First-principles data

compound	case	method	remark	result
wurtzite AlN with Y on 8.33% of the cation sites, with the dopants filling adjacent basal planes in turn	stress-free, Al44Y4N48 cell, uniform polarization reversal through the layered hexagonal structure	HSE06 on r2SCAN+rVV10 geometries	-	calculated band gap (at the transition state) 3.8 eV
reaction Ir(MeCp)(cod)* → Ir(cod)* + (MeCp)* on Ir(211) precovered with 1.1 (MeCp) per nm²	1.82 nm² cell, cod: 1,5-cyclooctadiene	optB88-vdW//rev-vdW-DF2	the same calculation in rev-vdW-DF2 missed its lab check on clean surfaces' barriers; an adsorbate's ring lies on the surface, and has nearly left its metal	activation barrier from the adsorbed reactant 0.30 eV